Calculated properties

SOGGA gives Ag4CaBaS4 (#12) (remark: doubtful: it includes the strain energy of another functional's geometry) a ΔEf of -0.8 eV per atom.

PET-OMAD-S (machine-learned potential) gives Pt3Pd2Cu (P-3m1) (remark: without LO-TO splitting) a maximum zone-center phonon frequency (no LO-TO splitting) of 241 cm⁻¹.

DFT-PBEsol predicts that ScNaPoTe (#166) has a me* of 0.58 mₑ.

DFT-PBEsol gives potassium thioantimonite (K3SbS3) (#160) an ε(0) of 9.

DFT-PBEsol gives HfMo5Ga2 (P-4m2) a ΔEf of -0.2 eV per atom.

DFT-HSE06 gives InGaNBi (#31) (lattice parameters set to InGaNSb values) a calculated E_gap of 0.0 eV.

DFT-PBEsol gives LaBa2AsO6 (#12) (remark: without LO-TO splitting) a maximum zone-center phonon frequency (no LO-TO splitting) of 725 cm⁻¹.

optB88-vdW gives InGa3AsSb3 (Cm) (at 6 GPa) an average DOS within approximately ±0.2 eV of the Fermi level of 0.365 states/eV per atom.

DFT-PBEsol predicts that Bi2Ag2RbNaK2 (#6) has a me* of 0.16 mₑ.

r2SCAN+rVV10 predicts that Ag2ZnGeS2Se2 (Fmm2) has a calculated minimum direct energy gap of 0.401 eV.

DFT-r2SCAN predicts that CoFeSrSi2 (#119) (+0.75% biaxial strain parallel to (001)) has an atomic volume of 17 A^3/atom.

DFT-PBEsol gives LaTlS2 (R-3m) a lowest zone-center optical phonon frequency (negative if imaginary) of 45.74 cm⁻¹, a mean electronic dielectric constant ε∞ of 7.270, a mean κ_lat (T = 300 K) of 1.471 W/mK, a lattice thermal conductivity perpendicular to the c axis at 300 K of 1.736 W/mK, a κL,c(300 K) of 0.943 W/mK and a mean phonon thermal conductivity κph at 300 K, excluding phonon-isotope scattering of 1.476 W/mK.

DFT-PBEsol gives MoGeO2 (R-3m) an atomic volume of 12 A^3/atom.

r2SCAN-L gives Hg6STe5 (#21) (remark: doubtful: it includes the strain energy of another functional's geometry) a ΔEf of -0.1 eV per atom.

TM gives MoNa2Br6 (#148) an average DOS within approximately ±0.2 eV of the Fermi level of 0.561 states/eV per atom, a spin polarization near the Fermi level of 100 % and a largest atomic spin magnetic moment of 1.733 μ_B.

r2SCAN+D3(BJ)-ATM predicts that Th2NAsO (#156) (+0.5% biaxial strain parallel to (0001)) has a strain energy per atom of 0.749 meV/atom and an average in-plane stress (σxx + σyy)/2 (tensile > 0) of 1.202 GPa.

MACE-MPA-0+D3(BJ) (machine-learned potential) gives Hg3CdZn2O6 (#1) a bulk modulus of 101 GPa.

DFT-HSE06 gives KGaO2 (Pna21) a calculated E_gap of 4.9 eV.

DFT-PBEsol predicts that HfBe5 (#191) has a basal-plane ρe-ph at 300 K of 28.04 micro-ohm cm, a ρph(300 K) along c of 29.44 micro-ohm cm, an electron-phonon coupling constant λ of 0.427 and a mean free path of electrons at 300 K of 9.014 nm.

PBEsol+D4 gives AlKSbH (#160) (remark: without LO-TO splitting) a maximum zone-center phonon frequency (no LO-TO splitting) of 1555 cm⁻¹.

r2SCAN+rVV10 predicts that SnMo3S7Te (#156) (remark: doubtful: it includes the strain energy of another functional's geometry) has a ΔEf of -0.7 eV per atom.

r2SCAN+SOC gives Al4InPSb4 (#160) a ΔEf of -0.3 eV per atom.

DFT-PBEsol predicts that Hf2CN4 (#164) has a Debye temperature from elastic constants of 291.1 K.

DFT-r2SCAN gives ScAcTeO6 (#149) (under uniaxial strain of +2% in the [0001] direction) an atomic volume of 15 A^3/atom.